Relaxed structures from a DFT study of the reaction O-GaMe2* + H2O → O-GaMe(OH)* + CH4 (co-reactant's ligand exchange; following O-H* + GaMe3 → O-GaMe2* + CH4; the grafted Ga is bonded to one O and one OH of the surface) on hydroxylated α-Al2O3(0001), with 15.3 bridging OH per nm²

They can include metastable forms, forms that only their symmetry keeps from distorting, and reference structures, such as a clean host or a free molecule. Many lattices were held, and may come from another functional. Learned potentials proposed many of the starting structures, and made any amorphous part.

A slab (49 Al, 2 C, 1 Ga, 28 H and 85 O atoms), relaxed in r2SCAN+rVV10 with the first 35 atoms held:
165
Lattice="12.5758 0 0 -6.2879 10.891 0 0 0 22.5" pbc="T T F"
Al 0.001 0 6
Al 8.085 1.556 6
Al 3.594 3.112 6
Al -0.897 4.668 6
Al 7.187 6.224 6
Al 2.696 7.78 6
Al -1.796 9.335 6
O 11.002 0.59 6.137
O 1.299 1.069 6.137
O 3.871 1.453 6.137
O 6.511 2.146 6.137
O 9.383 2.625 6.137
O -0.621 3.009 6.137
O 2.019 3.702 6.137
O 4.892 4.181 6.137
O 7.464 4.565 6.137
O -2.472 5.258 6.137
O 0.401 5.737 6.137
O 2.972 6.121 6.137
O 5.612 6.814 6.137
O -4.091 7.293 6.137
O -1.519 7.677 6.137
O 1.121 8.369 6.137
O 3.994 8.848 6.137
O 6.565 9.233 6.137
O -3.37 9.925 6.137
O -0.498 10.404 6.137
O 2.074 10.788 6.137
Al 5.39 1.038 7.002
Al 0.899 2.594 7.002
Al 8.984 4.149 7.002
Al 4.492 5.705 7.002
Al 0.001 7.261 7.002
Al -4.49 8.817 7.002
Al 3.594 10.373 7.002
Al 2.695 0.519 7.278
Al 10.78 2.075 7.28
Al 6.289 3.631 7.278
Al 1.796 5.189 7.281
Al -2.693 6.742 7.279
Al 5.391 8.298 7.278
Al 0.898 9.854 7.278
O 4.274 0.069 8.28
O 6.787 0.559 8.278
O 9.597 0.93 8.28
O -0.216 1.622 8.278
O 2.295 2.115 8.28
O 5.104 2.487 8.279
O 7.871 3.176 8.279
O 10.384 3.668 8.278
O 0.615 4.043 8.279
O 3.378 4.735 8.276
O 5.891 5.224 8.272
O 8.703 5.597 8.276
O -1.113 6.291 8.278
O 1.397 6.786 8.277
O 4.21 7.156 8.277
O 6.973 7.844 8.277
O -3.094 8.339 8.273
O -0.282 8.714 8.276
O 2.48 9.403 8.278
O 4.991 9.893 8.276
O -4.775 10.268 8.277
Al 0 0 9.145
Al 8.085 1.554 9.15
Al 3.589 3.117 9.146
Al 7.191 6.217 9.146
Al -1.795 9.332 9.147
Al -0.895 4.671 9.156
Al 2.695 7.78 9.151
Al 5.383 1.041 9.605
Al 0.9 2.602 9.609
Al 8.989 4.145 9.608
Al 4.49 5.707 9.604
Al 0.001 7.264 9.613
Al -4.492 8.81 9.603
Al 3.588 10.367 9.606
O 2.968 6.345 10.448
O 8.359 0.116 10.47
O 11.182 0.468 10.466
O 1.101 0.963 10.467
O 3.859 1.681 10.467
O 6.696 2.032 10.463
O 9.2 2.514 10.467
O -0.618 3.218 10.467
O 2.202 3.6 10.475
O 4.713 4.074 10.455
O 7.468 4.781 10.459
O -2.278 5.132 10.462
O 0.215 5.634 10.465
O 5.811 6.692 10.45
O 8.307 7.181 10.458
O -1.524 7.907 10.451
O 1.309 8.273 10.464
O 3.804 8.74 10.465
O 6.56 9.448 10.453
O -3.192 9.813 10.459
O -0.695 10.304 10.461
Al 2.682 0.516 11.368
Al 10.787 2.066 11.389
Al 6.295 3.625 11.382
Al 1.798 5.242 11.44
Al -2.678 6.732 11.375
Al 5.396 8.277 11.374
Al 0.883 9.856 11.377
Al 8.069 1.574 11.718
Al 3.581 3.144 11.696
Al -0.888 4.669 11.727
Al 7.179 6.234 11.712
Al 2.681 7.767 11.72
Al -1.83 9.363 11.718
Al 6.248 10.867 11.71
O 4.25 7.308 12.508
O -4.769 10.442 12.547
O 4.038 0.01 12.613
O 6.928 0.448 12.584
H 4.795 0.624 12.636
O 9.606 1.094 12.574
O -0.442 1.479 12.647
O 2.387 2.054 12.611
O 5.103 2.651 12.566
O 7.664 3.092 12.625
O -2.011 3.539 12.616
H 8.413 3.715 12.647
O 0.652 4.317 12.626
O 3.196 4.645 12.619
O 6.053 5.104 12.607
H 3.941 5.27 12.638
O 8.72 5.758 12.558
O -1.309 6.211 12.59
O 1.595 6.694 12.638
H -0.538 6.808 12.609
O 6.778 7.756 12.615
O -2.94 8.22 12.607
H 7.544 8.357 12.634
O -0.287 8.907 12.557
O 2.305 9.327 12.641
O 5.132 9.747 12.603
H 3.063 9.947 12.646
H 0.399 1.952 12.673
H 1.079 3.479 12.831
H 2.767 1.762 13.446
H 6.459 4.821 13.431
H 4.445 7.356 13.444
H -2.536 7.929 13.431
H 5.518 9.437 13.428
H 7.205 0.214 13.472
H 9.766 1.401 13.468
H 5.245 2.952 13.465
H -1.614 3.301 13.459
H 8.886 6.015 13.466
H -0.158 9.035 13.5
H -4.571 10.596 13.47
H 1.804 8.884 14.025
Ga 1.745 6.324 14.447
O 1.318 8.478 14.831
H -0.684 5.64 14.889
H 4.242 5.7 14.907
C 0.258 5.506 15.423
C 3.52 6.392 15.351
H 3.973 7.392 15.362
H 0.442 4.433 15.53
H 1.787 8.761 15.624
H 0.176 5.934 16.428
H 3.389 6.102 16.399

A slab (49 Al, 2 C, 1 Ga, 28 H and 85 O atoms), relaxed in r2SCAN+rVV10 with the first 35 atoms held:
165
Lattice="12.5758 0 0 -6.2879 10.891 0 0 0 22.5" pbc="T T F"
Al 0.001 0 6
Al 8.085 1.556 6
Al 3.594 3.112 6
Al -0.897 4.668 6
Al 7.187 6.224 6
Al 2.696 7.78 6
Al -1.796 9.335 6
O 11.002 0.59 6.137
O 1.299 1.069 6.137
O 3.871 1.453 6.137
O 6.511 2.146 6.137
O 9.383 2.625 6.137
O -0.621 3.009 6.137
O 2.019 3.702 6.137
O 4.892 4.181 6.137
O 7.464 4.565 6.137
O -2.472 5.258 6.137
O 0.401 5.737 6.137
O 2.972 6.121 6.137
O 5.612 6.814 6.137
O -4.091 7.293 6.137
O -1.519 7.677 6.137
O 1.121 8.369 6.137
O 3.994 8.848 6.137
O 6.565 9.233 6.137
O -3.37 9.925 6.137
O -0.498 10.404 6.137
O 2.074 10.788 6.137
Al 5.39 1.038 7.002
Al 0.899 2.594 7.002
Al 8.984 4.149 7.002
Al 4.492 5.705 7.002
Al 0.001 7.261 7.002
Al -4.49 8.817 7.002
Al 3.594 10.373 7.002
Al 2.695 0.519 7.279
Al 10.78 2.075 7.28
Al 6.289 3.631 7.279
Al 1.797 5.189 7.279
Al -2.693 6.742 7.279
Al 5.39 8.298 7.279
Al 0.898 9.854 7.279
O 4.273 0.068 8.281
O 6.786 0.558 8.278
O 9.598 0.932 8.279
O -0.215 1.623 8.278
O 2.295 2.116 8.28
O 5.104 2.486 8.278
O 7.871 3.177 8.28
O 10.383 3.67 8.279
O 0.616 4.043 8.279
O 3.377 4.734 8.278
O 5.891 5.225 8.274
O 8.703 5.598 8.278
O -1.114 6.29 8.277
O 1.398 6.783 8.274
O 4.21 7.155 8.276
O 6.972 7.844 8.278
O -3.095 8.339 8.275
O -0.285 8.713 8.275
O 2.481 9.404 8.276
O 4.991 9.894 8.275
O -4.776 10.268 8.278
Al 12.574 0 9.145
Al 3.593 3.115 9.146
Al 7.19 6.218 9.147
Al 2.696 7.78 9.15
Al 8.085 1.553 9.153
Al -0.894 4.671 9.152
Al -1.796 9.332 9.151
Al 5.385 1.038 9.608
Al 0.899 2.6 9.607
Al 8.987 4.145 9.609
Al 4.491 5.707 9.604
Al 0.002 7.266 9.607
Al -4.495 8.813 9.604
Al 3.586 10.37 9.607
O 1.311 8.274 10.448
O 8.358 0.12 10.464
O 11.183 0.472 10.464
O 1.102 0.964 10.467
O 3.859 1.682 10.467
O 6.696 2.033 10.462
O 9.2 2.517 10.468
O -0.618 3.222 10.466
O 2.202 3.598 10.475
O 4.714 4.073 10.454
O 7.469 4.784 10.46
O -2.28 5.137 10.47
O 0.214 5.632 10.46
O 2.975 6.349 10.451
O 5.806 6.693 10.458
O 8.3 7.183 10.461
O -1.528 7.899 10.454
O 3.809 8.741 10.461
O 6.559 9.448 10.457
O -3.192 9.813 10.461
O -0.696 10.299 10.464
Al 2.682 0.518 11.368
Al 10.784 2.07 11.388
Al 6.297 3.624 11.383
Al 1.811 5.226 11.417
Al -2.694 6.735 11.375
Al 5.392 8.278 11.382
Al 0.889 9.852 11.388
Al 8.066 1.569 11.723
Al 3.588 3.145 11.702
Al -0.888 4.675 11.719
Al 7.173 6.233 11.715
Al 2.682 7.793 11.717
Al -1.828 9.368 11.725
Al 6.246 10.871 11.71
H -0.591 6.909 12.457
O 4.234 7.309 12.535
O -0.289 8.896 12.547
O -4.771 10.446 12.548
O 4.035 0.013 12.614
O 6.924 0.446 12.585
H 4.798 0.618 12.645
O 9.611 1.101 12.566
O -0.438 1.49 12.643
O 2.387 2.059 12.615
O 5.108 2.647 12.563
O 7.664 3.092 12.625
O -2.008 3.553 12.618
H 8.416 3.71 12.65
O 0.645 4.333 12.629
O 3.198 4.649 12.615
O 6.051 5.102 12.606
H 3.932 5.287 12.638
O 8.72 5.763 12.565
O -1.28 6.234 12.606
O 1.58 6.682 12.578
O 6.773 7.754 12.623
O -2.945 8.221 12.605
H 7.533 8.361 12.637
O 2.284 9.325 12.626
O 5.13 9.751 12.602
H 3.034 9.949 12.646
H 0.406 1.96 12.655
H 1.075 3.508 12.876
H 2.771 1.755 13.445
H -1.607 3.278 13.448
H 6.444 4.817 13.436
H -2.555 7.953 13.442
H 5.498 9.468 13.443
H 7.193 0.18 13.467
H 9.766 1.351 13.478
H 5.265 2.925 13.467
H 8.872 6.035 13.471
H 4.408 7.474 13.462
H -0.079 8.899 13.494
H -4.574 10.606 13.471
Ga 1.139 6.507 14.305
H 1.634 8.736 14.276
O 1.1 8.229 14.919
H 3.954 5.66 14.973
H 1.51 4.277 15.385
H -0.204 4.719 15.43
H 5.304 6.736 15.408
C 0.811 5.093 15.573
C 4.298 6.412 15.687
H 3.62 7.269 15.691
H 0.926 5.459 16.595
H 4.32 5.982 16.688

A slab (49 Al, 2 C, 1 Ga, 28 H and 85 O atoms), relaxed in r2SCAN+rVV10 with the first 35 atoms held:
165
Lattice="12.5758 0 0 -6.2879 10.891 0 0 0 22.5" pbc="T T F"
Al 0.001 0 6
Al 8.085 1.556 6
Al 3.594 3.112 6
Al -0.897 4.668 6
Al 7.187 6.224 6
Al 2.696 7.78 6
Al -1.796 9.335 6
O 11.002 0.59 6.137
O 1.299 1.069 6.137
O 3.871 1.453 6.137
O 6.511 2.146 6.137
O 9.383 2.625 6.137
O -0.621 3.009 6.137
O 2.019 3.702 6.137
O 4.892 4.181 6.137
O 7.464 4.565 6.137
O -2.472 5.258 6.137
O 0.401 5.737 6.137
O 2.972 6.121 6.137
O 5.612 6.814 6.137
O -4.091 7.293 6.137
O -1.519 7.677 6.137
O 1.121 8.369 6.137
O 3.994 8.848 6.137
O 6.565 9.233 6.137
O -3.37 9.925 6.137
O -0.498 10.404 6.137
O 2.074 10.788 6.137
Al 5.39 1.038 7.002
Al 0.899 2.594 7.002
Al 8.984 4.149 7.002
Al 4.492 5.705 7.002
Al 0.001 7.261 7.002
Al -4.49 8.817 7.002
Al 3.594 10.373 7.002
Al 2.695 0.52 7.279
Al 10.781 2.075 7.279
Al 6.288 3.631 7.278
Al 1.798 5.187 7.28
Al -2.694 6.742 7.278
Al 5.391 8.298 7.279
Al 0.899 9.854 7.278
O 4.276 0.066 8.278
O 6.789 0.558 8.278
O 9.597 0.93 8.28
O -0.216 1.622 8.278
O 2.296 2.116 8.278
O 5.106 2.488 8.278
O 7.869 3.177 8.279
O 10.38 3.67 8.275
O 0.617 4.044 8.277
O 3.378 4.734 8.278
O 5.889 5.224 8.274
O 8.699 5.599 8.276
O -1.113 6.289 8.278
O 1.397 6.784 8.278
O 4.209 7.155 8.278
O 6.972 7.847 8.277
O -3.093 8.338 8.274
O -0.281 8.711 8.277
O 2.479 9.402 8.279
O 4.991 9.894 8.278
O -4.773 10.268 8.277
Al 0.003 0.002 9.149
Al 8.085 1.556 9.148
Al -0.895 4.666 9.147
Al 7.186 6.221 9.147
Al 2.696 7.778 9.149
Al -1.794 9.331 9.145
Al 3.591 3.114 9.152
Al 5.385 1.039 9.604
Al 0.9 2.6 9.612
Al 8.981 4.149 9.605
Al 4.488 5.704 9.608
Al 0.002 7.258 9.612
Al -4.493 8.817 9.604
Al 3.591 10.369 9.606
O 8.362 0.114 10.472
O 11.184 0.475 10.466
O 1.11 0.964 10.463
O 3.868 1.675 10.46
O 6.697 2.031 10.462
O 9.195 2.516 10.462
O -0.629 3.23 10.452
O 2.204 3.594 10.474
O 4.706 4.075 10.465
O 7.463 4.785 10.461
O -2.289 5.143 10.46
O 0.214 5.631 10.467
O 2.963 6.334 10.454
O 5.808 6.699 10.45
O 8.301 7.186 10.459
O -1.522 7.901 10.454
O 1.31 8.264 10.47
O 3.8 8.74 10.464
O 6.565 9.459 10.456
O -3.187 9.811 10.462
O -0.688 10.298 10.458
Al 2.693 0.513 11.383
Al 10.782 2.072 11.381
Al 6.289 3.627 11.382
Al 1.792 5.2 11.441
Al -2.691 6.739 11.378
Al 5.399 8.3 11.37
Al 0.887 9.852 11.372
Al 12.553 0.021 11.721
Al 8.067 1.576 11.715
Al 3.568 3.121 11.714
Al -0.922 4.683 11.707
Al 7.168 6.244 11.713
Al 2.682 7.747 11.711
Al -1.821 9.352 11.712
O 4.256 7.324 12.503
O 6.933 0.439 12.584
H 4.818 0.602 12.635
O 9.602 1.098 12.574
O -0.424 1.544 12.622
O 2.447 1.989 12.606
H 0.327 2.163 12.64
O 5.114 2.652 12.564
O 7.663 3.093 12.626
O -2.045 3.553 12.605
H 8.418 3.709 12.645
O 0.61 4.198 12.556
O 3.182 4.625 12.648
O 6.048 5.109 12.613
H 3.935 5.242 12.645
O 8.709 5.767 12.561
O -1.317 6.211 12.609
H -0.551 6.814 12.616
O 6.771 7.768 12.617
O -2.938 8.218 12.606
H 7.529 8.379 12.643
O -0.274 8.887 12.556
O 2.309 9.312 12.645
O 5.136 9.78 12.602
O -4.77 10.43 12.562
O -2.22 10.872 12.621
O 1.614 6.661 12.658
H 3.078 9.921 12.654
H 2.847 1.705 13.433
H -1.631 3.279 13.429
H 6.475 4.814 13.423
H 4.484 7.352 13.431
H -2.536 7.928 13.43
H 5.527 9.46 13.42
H 7.219 0.221 13.473
H 9.764 1.429 13.459
H 5.256 2.949 13.464
H 0.713 4.429 13.482
H 8.871 6.036 13.466
H -0.171 9.075 13.492
H -4.602 10.69 13.468
H 1.828 8.893 13.986
Ga 1.909 6.414 14.468
O 1.384 8.466 14.827
H -0.496 5.542 14.915
H 4.385 5.791 14.941
H 4.141 7.499 15.347
C 0.472 5.437 15.412
C 3.676 6.505 15.368
H 0.696 4.372 15.547
H 1.86 8.784 15.601
H 0.39 5.863 16.418
H 3.543 6.244 16.423

A slab (49 Al, 2 C, 1 Ga, 28 H and 85 O atoms), relaxed in r2SCAN+rVV10 with the first 35 atoms held:
165
Lattice="12.5758 0 0 -6.2879 10.891 0 0 0 22.5" pbc="T T F"
Al 0.001 0 6
Al 8.085 1.556 6
Al 3.594 3.112 6
Al -0.897 4.668 6
Al 7.187 6.224 6
Al 2.696 7.78 6
Al -1.796 9.335 6
O 11.002 0.59 6.137
O 1.299 1.069 6.137
O 3.871 1.453 6.137
O 6.511 2.146 6.137
O 9.383 2.625 6.137
O -0.621 3.009 6.137
O 2.019 3.702 6.137
O 4.892 4.181 6.137
O 7.464 4.565 6.137
O -2.472 5.258 6.137
O 0.401 5.737 6.137
O 2.972 6.121 6.137
O 5.612 6.814 6.137
O -4.091 7.293 6.137
O -1.519 7.677 6.137
O 1.121 8.369 6.137
O 3.994 8.848 6.137
O 6.565 9.233 6.137
O -3.37 9.925 6.137
O -0.498 10.404 6.137
O 2.074 10.788 6.137
Al 5.39 1.038 7.002
Al 0.899 2.594 7.002
Al 8.984 4.149 7.002
Al 4.492 5.705 7.002
Al 0.001 7.261 7.002
Al -4.49 8.817 7.002
Al 3.594 10.373 7.002
Al 2.695 0.518 7.28
Al 10.779 2.074 7.28
Al 6.291 3.63 7.279
Al 1.797 5.19 7.279
Al -2.693 6.743 7.277
Al 5.391 8.298 7.279
Al 0.899 9.855 7.279
O 4.273 0.072 8.282
O 6.785 0.56 8.277
O 9.598 0.93 8.281
O -0.214 1.621 8.278
O 2.295 2.117 8.286
O 5.105 2.49 8.284
O 7.871 3.175 8.28
O 10.383 3.668 8.276
O 0.618 4.042 8.282
O 3.38 4.731 8.279
O 5.891 5.22 8.276
O 8.703 5.596 8.276
O -1.117 6.292 8.271
O 1.399 6.786 8.274
O 4.211 7.153 8.275
O 6.975 7.843 8.276
O -3.093 8.34 8.274
O -0.284 8.714 8.276
O 2.478 9.403 8.276
O 4.991 9.893 8.273
O -4.774 10.269 8.278
Al 3.594 3.114 9.149
Al -0.901 4.671 9.148
Al 7.195 6.217 9.147
Al 6.286 10.888 9.145
Al 8.085 1.552 9.156
Al 2.697 7.783 9.155
Al -1.797 9.335 9.153
Al 5.388 1.037 9.61
Al 0.896 2.597 9.607
Al 8.987 4.141 9.611
Al 4.498 5.708 9.598
Al -0.006 7.276 9.604
Al -4.489 8.808 9.604
Al 3.584 10.366 9.609
O 0.199 5.639 10.434
O 2.974 6.334 10.44
O 5.816 6.69 10.445
O 6.562 9.447 10.45
O 8.353 0.115 10.467
O 11.186 0.467 10.465
O 1.105 0.965 10.473
O 3.858 1.686 10.472
O 6.694 2.036 10.462
O 9.199 2.512 10.47
O -0.622 3.214 10.46
O 2.214 3.611 10.485
O 4.702 4.085 10.485
O 7.468 4.78 10.461
O -2.28 5.131 10.465
O 8.311 7.179 10.461
O -1.524 7.904 10.454
O 1.308 8.258 10.465
O 3.803 8.734 10.451
O -3.189 9.811 10.461
O -0.693 10.299 10.46
Al 1.767 5.255 11.347
Al 2.687 0.509 11.367
Al 10.784 2.061 11.395
Al 6.303 3.622 11.386
Al -2.671 6.732 11.386
Al 5.392 8.275 11.363
Al 0.888 9.847 11.398
Al 8.064 1.562 11.73
Al 3.585 3.139 11.713
Al -0.894 4.664 11.718
Al 7.183 6.236 11.712
Al 2.668 7.761 11.739
Al -1.816 9.358 11.727
Al 6.248 10.861 11.712
O 0.684 4.283 12.539
O 4.256 7.293 12.488
O -4.765 10.444 12.544
O 4.039 0.01 12.611
O 6.922 0.445 12.582
H 4.805 0.612 12.634
O 9.609 1.09 12.561
O 2.387 2.063 12.62
O 5.107 2.652 12.569
O 7.662 3.09 12.628
O -2.002 3.535 12.615
O 6.05 5.106 12.606
H 4.031 5.239 12.647
O 8.723 5.756 12.561
O -1.292 6.195 12.604
O 1.607 6.633 12.631
H -0.52 6.791 12.647
O 6.777 7.754 12.611
O -2.931 8.215 12.614
H 7.54 8.356 12.631
O -0.28 8.898 12.566
O 2.311 9.315 12.621
O 5.127 9.738 12.591
H 3.067 9.935 12.611
O -0.452 1.459 12.663
H 1.071 3.408 12.655
H 8.416 3.706 12.654
O 3.238 4.664 12.728
H 0.391 1.914 12.758
H 6.446 4.823 13.435
H 4.441 7.419 13.419
H -2.518 7.932 13.436
H 5.481 9.444 13.435
H 7.098 0.233 13.506
H 9.77 1.308 13.48
H 2.755 1.761 13.458
H 5.287 2.888 13.48
H -1.626 3.289 13.466
H 8.89 6.012 13.469
H -0.108 9.084 13.501
H -4.552 10.55 13.471
Ga 2.156 5.768 14.197
H 1.707 9.336 14.174
O 1.081 9.582 14.907
H -0.141 5.022 15.002
H 4.569 6.348 15.075
H 3.549 7.797 15.137
H 1.005 3.694 15.197
C 0.877 4.774 15.316
C 3.553 6.708 15.278
H 1.318 9.053 15.673
H 3.36 6.524 16.339
H 1 5.018 16.376

A slab (49 Al, 2 C, 1 Ga, 28 H and 85 O atoms), relaxed in r2SCAN+rVV10 with the first 35 atoms held:
165
Lattice="12.5758 0 0 -6.2879 10.891 0 0 0 22.5" pbc="T T F"
Al 0.001 0 6
Al 8.085 1.556 6
Al 3.594 3.112 6
Al -0.897 4.668 6
Al 7.187 6.224 6
Al 2.696 7.78 6
Al -1.796 9.335 6
O 11.002 0.59 6.137
O 1.299 1.069 6.137
O 3.871 1.453 6.137
O 6.511 2.146 6.137
O 9.383 2.625 6.137
O -0.621 3.009 6.137
O 2.019 3.702 6.137
O 4.892 4.181 6.137
O 7.464 4.565 6.137
O -2.472 5.258 6.137
O 0.401 5.737 6.137
O 2.972 6.121 6.137
O 5.612 6.814 6.137
O -4.091 7.293 6.137
O -1.519 7.677 6.137
O 1.121 8.369 6.137
O 3.994 8.848 6.137
O 6.565 9.233 6.137
O -3.37 9.925 6.137
O -0.498 10.404 6.137
O 2.074 10.788 6.137
Al 5.39 1.038 7.002
Al 0.899 2.594 7.002
Al 8.984 4.149 7.002
Al 4.492 5.705 7.002
Al 0.001 7.261 7.002
Al -4.49 8.817 7.002
Al 3.594 10.373 7.002
Al 2.694 0.52 7.279
Al 10.78 2.075 7.279
Al 6.288 3.632 7.278
Al 1.798 5.187 7.281
Al -2.694 6.741 7.278
Al 5.39 8.298 7.279
Al 0.899 9.854 7.278
O 4.277 0.067 8.278
O 6.788 0.558 8.278
O 9.597 0.93 8.278
O -0.216 1.622 8.276
O 2.296 2.115 8.277
O 5.106 2.487 8.279
O 7.869 3.177 8.279
O 10.38 3.672 8.274
O 0.616 4.044 8.276
O 3.378 4.734 8.277
O 5.889 5.224 8.274
O 8.699 5.599 8.276
O -1.114 6.292 8.28
O 1.396 6.787 8.282
O 4.209 7.155 8.277
O 6.973 7.846 8.277
O -3.09 8.337 8.276
O -0.281 8.712 8.28
O 2.476 9.4 8.282
O 4.989 9.893 8.276
O -4.774 10.266 8.276
Al 0.001 0 9.149
Al 8.087 1.555 9.147
Al -0.895 4.666 9.148
Al 7.186 6.22 9.148
Al -1.793 9.334 9.14
Al 3.59 3.113 9.151
Al 2.699 7.777 9.156
Al 5.386 1.042 9.605
Al 0.898 2.599 9.611
Al 8.981 4.151 9.605
Al 4.487 5.704 9.609
Al 0.002 7.256 9.612
Al -4.496 8.814 9.604
Al 3.591 10.367 9.607
O -0.632 3.228 10.447
O 5.807 6.698 10.449
O 8.363 0.117 10.469
O 11.184 0.474 10.462
O 1.107 0.963 10.459
O 3.866 1.674 10.458
O 6.698 2.03 10.465
O 9.197 2.517 10.459
O 2.206 3.592 10.469
O 4.706 4.074 10.465
O 7.464 4.787 10.46
O -2.29 5.145 10.462
O 0.21 5.627 10.464
O 2.959 6.334 10.453
O 8.304 7.187 10.46
O -1.51 7.906 10.472
O 1.291 8.262 10.492
O 3.794 8.738 10.461
O 6.562 9.457 10.455
O -3.187 9.813 10.456
O -0.681 10.304 10.466
Al 2.684 0.517 11.38
Al 10.783 2.069 11.382
Al 6.29 3.629 11.383
Al 1.79 5.195 11.437
Al -2.69 6.738 11.386
Al 5.392 8.297 11.373
Al 0.904 9.859 11.377
Al 12.549 0.017 11.72
Al 8.072 1.587 11.712
Al 3.569 3.121 11.714
Al -0.922 4.674 11.706
Al 7.168 6.244 11.714
Al 2.67 7.742 11.728
Al -1.834 9.353 11.694
O 0.612 4.183 12.542
O 4.251 7.32 12.501
O 6.972 0.446 12.627
H 4.779 0.651 12.615
O 9.605 1.1 12.567
O -0.425 1.54 12.619
O 2.441 1.992 12.599
H 0.324 2.164 12.638
O 5.116 2.639 12.557
O 7.663 3.101 12.622
O -2.049 3.551 12.601
H 8.416 3.718 12.647
O 3.185 4.623 12.647
O 6.044 5.108 12.608
H 3.939 5.239 12.645
O 8.711 5.77 12.565
O -1.307 6.206 12.616
H -0.506 6.759 12.618
O 6.766 7.766 12.614
O -2.939 8.221 12.602
H 7.52 8.381 12.644
O 2.302 9.304 12.649
O 5.129 9.779 12.595
H 3.083 9.894 12.65
O -4.771 10.428 12.557
O -2.225 10.881 12.613
O 1.599 6.638 12.655
O -0.316 8.991 12.676
H -0.381 9.695 13.334
H 7.427 0.209 13.441
H 2.815 1.718 13.441
H -1.652 3.283 13.435
H 6.452 4.819 13.429
H 4.468 7.361 13.432
H -2.526 7.944 13.425
H 5.489 9.471 13.431
H 9.781 1.384 13.465
H 5.274 2.904 13.465
H 0.725 4.411 13.469
H 8.863 6.04 13.472
H -4.605 10.676 13.467
H 1.752 8.777 14.128
H 0.381 8.216 14.328
Ga 1.955 6.35 14.474
O 1.218 8.284 14.824
H 4.487 5.92 14.921
H -0.416 5.371 14.962
H 4.068 7.599 15.345
C 0.581 5.267 15.402
C 3.712 6.562 15.35
H 0.83 4.202 15.474
H 0.536 5.642 16.43
H 3.598 6.282 16.402

A slab (49 Al, 2 C, 1 Ga, 28 H and 85 O atoms), relaxed in r2SCAN+rVV10 with the first 35 atoms held:
165
Lattice="12.5758 0 0 -6.2879 10.891 0 0 0 22.5" pbc="T T F"
Al 0.001 0 6
Al 8.085 1.556 6
Al 3.594 3.112 6
Al -0.897 4.668 6
Al 7.187 6.224 6
Al 2.696 7.78 6
Al -1.796 9.335 6
O 11.002 0.59 6.137
O 1.299 1.069 6.137
O 3.871 1.453 6.137
O 6.511 2.146 6.137
O 9.383 2.625 6.137
O -0.621 3.009 6.137
O 2.019 3.702 6.137
O 4.892 4.181 6.137
O 7.464 4.565 6.137
O -2.472 5.258 6.137
O 0.401 5.737 6.137
O 2.972 6.121 6.137
O 5.612 6.814 6.137
O -4.091 7.293 6.137
O -1.519 7.677 6.137
O 1.121 8.369 6.137
O 3.994 8.848 6.137
O 6.565 9.233 6.137
O -3.37 9.925 6.137
O -0.498 10.404 6.137
O 2.074 10.788 6.137
Al 5.39 1.038 7.002
Al 0.899 2.594 7.002
Al 8.984 4.149 7.002
Al 4.492 5.705 7.002
Al 0.001 7.261 7.002
Al -4.49 8.817 7.002
Al 3.594 10.373 7.002
Al 2.695 0.519 7.28
Al 10.779 2.073 7.279
Al 6.29 3.63 7.278
Al 1.798 5.188 7.279
Al -2.694 6.743 7.277
Al 5.39 8.299 7.279
Al 0.899 9.854 7.278
O 4.275 0.068 8.28
O 6.787 0.558 8.276
O 9.597 0.93 8.279
O -0.213 1.622 8.276
O 2.296 2.12 8.285
O 5.107 2.49 8.282
O 7.869 3.176 8.278
O 10.378 3.669 8.271
O 0.621 4.044 8.28
O 3.38 4.731 8.282
O 5.888 5.221 8.278
O 8.699 5.598 8.275
O -1.116 6.29 8.272
O 1.399 6.784 8.277
O 4.208 7.152 8.277
O 6.973 7.846 8.276
O -3.093 8.339 8.274
O -0.282 8.711 8.278
O 2.477 9.402 8.277
O 4.991 9.894 8.274
O -4.773 10.269 8.277
Al 0.001 0 9.147
Al -0.902 4.666 9.138
Al 7.19 6.222 9.147
Al 8.085 1.552 9.154
Al 3.598 3.111 9.155
Al 2.697 7.782 9.156
Al -1.796 9.334 9.152
Al 5.39 1.033 9.609
Al 0.898 2.598 9.612
Al 8.978 4.144 9.606
Al 4.494 5.705 9.603
Al -0.005 7.269 9.603
Al -4.489 8.816 9.605
Al 3.587 10.369 9.607
O -0.635 3.227 10.44
O 0.199 5.634 10.442
O 5.81 6.698 10.447
O 8.356 0.112 10.467
O 11.188 0.474 10.46
O 1.116 0.969 10.467
O 3.867 1.679 10.463
O 6.697 2.033 10.458
O 9.193 2.513 10.463
O 2.216 3.605 10.494
O 4.697 4.083 10.492
O 7.463 4.785 10.461
O -2.293 5.142 10.458
O 2.969 6.325 10.456
O 8.303 7.185 10.46
O -1.524 7.897 10.455
O 1.308 8.246 10.475
O 3.801 8.737 10.451
O 6.568 9.46 10.452
O -3.185 9.809 10.464
O -0.686 10.291 10.458
Al 2.699 0.508 11.385
Al 10.778 2.066 11.382
Al 6.301 3.622 11.38
Al 1.757 5.219 11.36
Al -2.687 6.737 11.385
Al 5.396 8.302 11.358
Al 0.894 9.842 11.395
Al 12.556 0.021 11.718
Al 8.062 1.562 11.727
Al 3.574 3.11 11.729
Al -0.929 4.674 11.697
Al 7.17 6.247 11.712
Al 2.668 7.746 11.738
Al -1.808 9.345 11.722
O 0.63 4.179 12.493
O 4.264 7.318 12.494
O 6.927 0.437 12.581
H 4.838 0.583 12.626
O 9.609 1.09 12.556
O -0.423 1.542 12.62
O 2.459 1.997 12.631
H 0.327 2.162 12.632
O 5.126 2.648 12.556
O 7.661 3.092 12.625
O -2.045 3.549 12.598
H 8.422 3.7 12.649
O 6.039 5.112 12.606
H 4.096 5.185 12.626
O 8.707 5.764 12.562
O -1.307 6.193 12.614
H -0.545 6.802 12.647
O 6.77 7.769 12.612
O -2.933 8.212 12.609
H 7.528 8.379 12.641
O -0.269 8.876 12.565
O 2.315 9.303 12.625
O 5.14 9.778 12.594
H 3.076 9.916 12.608
O -4.765 10.435 12.561
O -2.217 10.873 12.616
O 1.636 6.596 12.665
O 3.274 4.653 12.751
H 2.878 1.677 13.436
H -1.665 3.265 13.434
H 0.686 4.377 13.433
H 6.441 4.817 13.429
H 4.471 7.487 13.412
H -2.53 7.935 13.437
H 5.52 9.474 13.423
H 7.106 0.23 13.505
H 9.772 1.305 13.475
H 5.323 2.841 13.473
H 8.872 6.031 13.467
H -0.118 9.09 13.496
H -4.603 10.681 13.472
Ga 2.357 5.813 14.199
H 1.718 9.379 14.164
O 1.102 9.651 14.9
H 4.72 6.463 15.089
H 1.219 3.648 15.192
H 0.058 4.994 15.179
H 3.635 7.86 15.189
C 1.113 4.73 15.323
C 3.692 6.772 15.309
H 1.408 9.226 15.705
H 1.357 4.951 16.366
H 3.507 6.552 16.364
